chalcopyrite silver gallium sulfide(110) surface (I-42d, tetragonal), 8.0 Å film by HSE06@PBE => calculated E_g (direct) 2.916 eV; vs experimental value: bulk AgGaS2 (chalcopyrite, I-42d): band gap 2.73 eV (300 K)